First-principles data

titanium cobalt selenide Ti4CoSe8 (C2/m); PBEsol; V/N 18.7 Å³ per atom
AlW4Mo5 intermetallic (P4/mmm); PET-OMAD-S (machine-learned potential); V/N 15.4 Å³ per atom